Computed values

formula & space group & system & method & remark & result \\
\hline
BiNbSe4 & P-6m2 & - & PBE+D3(BJ) & - & electronic DOS in a window of about ±0.2 eV centered on the Fermi energy 0.839 states/eV per atom \\
orthorhombic TiHfS$_4$ & Cmmm & +4.5% biaxial strain in the (001) plane & GGA-PBE & - & length of lattice vector a 8.825 angstrom; unit cell dimension b 8.903 angstrom; c lattice constant 3.469 angstrom; ρ 4.321 g/cm³; mean distance to the closest neighbouring atom 2.452 angstrom; minimum distance from Ti to its nearest neighbors 2.408 angstrom \\
cubic LiNa$_3$Cl$_4$ & P$\bar{4}$3m & - & GGA-PBEsol & - & minimum optical phonon frequency ω$_{min}$ at the Γ point (imaginary modes negative) 56.82 cm⁻¹; average electronic part of the relative permittivity 2.218 \\
rhombohedral GeSi$_4$ & R3m & -1.5% biaxial strain in the (0001) plane & Tersoff (force field) & - & E(ε) − E(0) 6.151 meV per atom; half-trace of the in-plane stress tensor (compression negative) -3.256 GPa \\
rhombohedral Ti$_4$Zr$_3$N$_7$ & R3m & +3% uniaxial strain along [0001], other dimensions held & GGA-PBE & - & theoretical bandgap 0.00 eV \\
rhombohedral AgNaClBr & R3m & +0.75% biaxial strain in the (0001) plane & GGA-PBEsol & - & E(ε) − E(0) 0.272 meV per atom; half-trace of the in-plane stress tensor (compression negative) 0.316 GPa \\
tetragonal Ti$_3$SrBa$_2$O$_9$ & P4mm & +2.4% biaxial strain in the (001) plane, other dimensions held & GGA-PBEsol & - & m$_e$* 0.61 m₀ \\
LiAsSe2 & C2/m & started as C2/m & PET-MAD-S 1.6 (machine-learned potential) & without LO-TO splitting & ω$_{max}$(Γ) 281 cm⁻¹ \\
trigonal Ga$_8$N$_5$P$_3$ & P3m1 & - & PET-OMAD-S+D3(BJ) (machine-learned potential) & - & minimum optical phonon frequency ω$_{min}$ at the Γ point (imaginary modes negative) 39.67 cm⁻¹ \\
orthorhombic PbSiGe$_2$ & Pmm2 & -0.8% uniaxial strain along [100] & PBE+SOC & - & electronic DOS in a window of about ±0.2 eV centered on the Fermi energy 0.083 states/eV per atom \\
orthorhombic NiAg$_2$Co & Pmm2 & at 12 GPa & GGA-PBE & - & magnetization M 0.52 Bohr magnetons per atom \\
cubic Ca$_3$Ba & Fm$\bar{3}$m & - & MACE-MPA-0 (machine-learned potential) & - & bulk modulus 14 GPa \\